DFT results

compound & symmetry & case & method & remark & result \\
\hline
Li9Sn4 & P63/mmc & (0001) plane strained biaxially by +1.6%, remaining dimensions unchanged & PET-MAD-S 1.6 (machine-learned potential) & - & energy relative to the unstrained cell 2.392 meV/atom; mean in-plane stress, positive in tension 1.226 GPa \\
lead difluoride & Fm-3m & applied [110]–[001] shear of +1.5% & MACE-MPA-0 (machine-learned potential) & - & energy relative to the unstrained cell 0.278 meV/atom; shear stress 0.330 GPa \\
MoS3Ti & P21/m & (001) plane strained biaxially by -2.25%, remaining dimensions unchanged & MACE-MPA-0 (machine-learned potential) & - & energy relative to the unstrained cell 12.68 meV/atom; mean in-plane stress, positive in tension -5.637 GPa \\
ordered Sn0.125Si0.875C & P3m1 & +1.6% biaxial strain parallel to (0001) & GFN1-xTB (tight binding) & - & energy relative to the unstrained cell 8.785 meV/atom; mean in-plane stress, positive in tension 7.428 GPa \\
CdMg4S4Te & R3m & -2% biaxial strain parallel to (0001) & PET-OMAD-S+D3(BJ) (machine-learned potential) & - & energy relative to the unstrained cell 4.995 meV/atom; mean in-plane stress, positive in tension -1.691 GPa \\
Al2Ge3N8Zn3 & Pm & -2.4% strain along the [100] axis, no transverse cell relaxation & MACE-MPA-0 (machine-learned potential) & - & energy relative to the unstrained cell 5.567 meV/atom; uniaxial stress, positive in tension -6.103 GPa \\
polar orthorhombic hafnium dioxide & Pca21 & +2% strain along the [100] axis, no transverse cell relaxation & PET-MAD-S 1.6 (machine-learned potential) & - & energy relative to the unstrained cell 4.599 meV/atom; uniaxial stress, positive in tension 6.263 GPa \\
double perovskite barium yttrium niobate & - & +1.5% strain along the [111] axis, no transverse cell relaxation & PBE & - & energy relative to the unstrained cell 2.061 meV/atom; uniaxial stress, positive in tension 3.147 GPa \\
Mo4Si8Ti3Zr & C2 & -2.25% strain along the [100] axis, no transverse cell relaxation & MACE-MPA-0 (machine-learned potential) & doubtful: it relaxed to a cell whose proportions differ from the given one's by over 8% & energy relative to the unstrained cell 3.699 meV/atom; uniaxial stress, positive in tension -3.349 GPa \\
CdSeTeZn & P3m1 & -4.5% strain along the [1-100] axis, no transverse cell relaxation & Stillinger-Weber (force field) & - & energy relative to the unstrained cell 17.18 meV/atom; uniaxial stress, positive in tension -4.720 GPa \\
Co3FeMnNi3 & P4mm & (001) plane strained biaxially by +2.25%, remaining dimensions unchanged & MEAM (force field) & - & energy relative to the unstrained cell 13.87 meV/atom; mean in-plane stress, positive in tension 8.320 GPa \\
half-Heusler titanium cobalt antimonide & - & +2.4% strain along the [110] axis, no transverse cell relaxation & LAK & - & energy relative to the unstrained cell 7.413 meV/atom; uniaxial stress, positive in tension 5.643 GPa \\
ordered Mg0.25Zn0.75O & P3m1 & +2% strain along the [0001] axis, no transverse cell relaxation & rigid-ion Morse (force field) & - & energy relative to the unstrained cell 2.429 meV/atom; uniaxial stress, positive in tension 3.337 GPa \\
AsNa6PSe8 & P-4 & +1.5% biaxial strain parallel to (001) & PBEsol & - & energy relative to the unstrained cell 1.128 meV/atom; mean in-plane stress, positive in tension 0.602 GPa \\
Pb2TiSnO6 & Pmm2 & +2.4% biaxial strain in the (001) plane, other dimensions held & PBEsol & - & energy relative to the unstrained cell 14.62 meV/atom; mean in-plane stress, positive in tension 7.160 GPa \\
antiperovskite Cr3GaN & Pm-3m & +3% strain along the [111] axis, no transverse cell relaxation & PET-OMAD-S (machine-learned potential) & - & energy relative to the unstrained cell 10.53 meV/atom; uniaxial stress, positive in tension 10.02 GPa \\
Ge4SeSn3Te6 & Cm & (001) plane strained biaxially by -3%, remaining dimensions unchanged & r²SCAN & - & energy relative to the unstrained cell 13.68 meV/atom; mean in-plane stress, positive in tension -2.580 GPa \\
ordered Cd0.375Zn0.625S & P3m1 & under uniaxial strain of +2% in the [1-100] direction & PBEsol & - & energy relative to the unstrained cell 1.678 meV/atom; uniaxial stress, positive in tension 1.405 GPa \\
rock-salt TlBr & Fm-3m & +1.2% uniaxial strain along [001] & PBEsol & - & energy relative to the unstrained cell 0.654 meV/atom; uniaxial stress, positive in tension 0.511 GPa \\
antimony(III) sulfide & R-3m & (0001) plane strained biaxially by -1.5%, remaining dimensions unchanged & r2SCAN+D3(BJ) & doubtful: it includes the strain energy of another functional's geometry & energy relative to the unstrained cell 7.172 meV/atom \\
CaCdZn10 & P6/mmm & +3.6% strain along the [11-20] axis, no transverse cell relaxation & MACE-MPA-0 (machine-learned potential) & - & energy relative to the unstrained cell 4.495 meV/atom; uniaxial stress, positive in tension 2.134 GPa \\
LiSbSe2 & I41/amd & +1.5% biaxial strain parallel to (100) & PBEsol & - & energy relative to the unstrained cell 3.534 meV/atom; mean in-plane stress, positive in tension 1.661 GPa \\
ordered AlP0.25As0.75 & Amm2 & (001) plane strained biaxially by +2.25%, remaining dimensions unchanged & PBEsol & - & energy relative to the unstrained cell 11.31 meV/atom; mean in-plane stress, positive in tension 3.488 GPa \\
S2Se2TaW & P3m1 & +0.75% biaxial strain parallel to (0001) & rVV10 & - & energy relative to the unstrained cell 1.577 meV/atom; mean in-plane stress, positive in tension 1.637 GPa \\